DFT results

K2TaVO6 in Amm2, -0.75% biaxial strain in the (001) plane by HSE -> calculated minimum vertical band gap 3.821 eV
ordered Mg0.125Cd0.875Se0.375Te0.625 in Cm by GGA-PBE -> calculated minimum vertical band gap 0.584 eV
Al3P2As in P3m1, -0.5% uniaxial strain along [0001] by HSE06@PBE -> calculated minimum vertical band gap 2.515 eV
ordered MoS0.75Se1.25 in Pm, under uniaxial strain of +0.5% in the [100] direction by GFN1-xTB (tight binding) (remark: doubtful: it relaxed to a cell whose proportions differ from the given one's by over 8%) -> calculated minimum vertical band gap 1.137 eV
Bi2SiWO8 in Pm by PBE0@PBE -> calculated minimum vertical band gap 4.133 eV
ScYAl2O6 in P-3m1 by HSE -> calculated minimum vertical band gap 5.788 eV
MgHg2S2Se in P3m1 by HSE06@PBE -> calculated minimum vertical band gap 0.967 eV
ordered Sc2Se0.5S2.5, sheet by r²SCAN+D3(BJ) -> calculated minimum vertical band gap 1.591 eV
Hf4SO7 in P1, under uniaxial strain of -2% in the [010] direction by HSE06@PBE -> calculated minimum vertical band gap 4.901 eV
ordered Na2Si0.5Ge0.5O3 in Cm, at p = 9 GPa by PBEsol0 -> calculated minimum vertical band gap 6.463 eV
GaBP2 in P3m1 by WC (remark: doubtful: the gap is so narrow that the bands may be crossed or inverted) -> calculated minimum vertical band gap 0.518 eV
Sr2BN2Cl in R-3m, keeping the Sr2BN2Br lattice by HSE06@PBE -> calculated minimum vertical band gap 3.955 eV
CdSnCl4 in C2/m by LDA -> calculated minimum vertical band gap 3.043 eV
MoSTe in R3m by GW (G0W0 from PBE) -> calculated minimum vertical band gap 1.815 eV
SnZnO2 in Pm, at p = 2 GPa by optB88-vdW+U (remark: doubtful: the gap is so narrow that the bands may be crossed or inverted) -> calculated minimum vertical band gap 0.579 eV
Ga8P7As in F-43m, +1.5% biaxial strain in the (111) plane by HSE06@PBE -> calculated minimum vertical band gap 1.853 eV
ordered Ba0.5Ca0.5HfO3 in Pm by GGA-PBE -> calculated minimum vertical band gap 3.848 eV
beta-tungsten silicide, (0001) in-plane biaxial strain of -4.5% by GGA-PBE -> calculated minimum vertical band gap 0.658 eV
ordered Sc0.5Al0.5N in P4/mmm, (110) in-plane biaxial strain of +1.6% by HSE03 -> calculated minimum vertical band gap 1.620 eV
YInGa2Al2P6 in Cm by HSE06@PBE -> calculated minimum vertical band gap 2.019 eV
Cs2HgF4 in I4/mmm by PBE0@PBE -> calculated minimum vertical band gap 6.165 eV
tetragonal BiOCl in P4/nmm by GW (G0W0 from PBE) -> calculated minimum vertical band gap 3.760 eV [experiment: smallest direct gap 3.5 eV (298 K, optical absorption)]
ordered Na0.5Li0.5BiO3 in R32 by GGA-PBE -> calculated minimum vertical band gap 0.649 eV
Ba2PbTiO6 in Pmm2, uniaxial strain ∥ [100]: -3.6%, transverse dimensions constant by GGA-PBEsol -> calculated minimum vertical band gap 1.207 eV